Calculated properties

glassy InGaZnO4, O atom (neighbours Zn at 1.88 Å (which has 4 O), Zn at 1.88 Å (3 O), In at 2.05 Å (5 O); 2.49 Å from the defect) at an O vacancy holding one H (charge +1; as H on metal; the missing O was bonded to 1 In, 1 Ga and 1 Zn; nearest metals Ga at 1.7 Å, Zn at 2.1 Å, In at 2.3 Å, Zn at 2.8 Å and Zn at 3.0 Å); r²SCAN ΔSCF (remark: not checked against measurements; a learned potential made the glass; without the cell's charged background, about 0.2 eV higher per unit of positive charge); ΔBE(O 1s) relative to the O mean in the defect-free film: -0.21 eV